Calculated properties

PBEsol run on Co5Ir in C2/m finished: average distance from the Co site to its first coordination shell = 2.623 Å